Formula  Space group  System  Method  Remark  Bader charge of the Ta atom in charge state -1 [e]
ordered In0.5Al0.5P  P-4m2, No. 115  Ta_Al  r2SCAN  this charge state isn't settled  1.30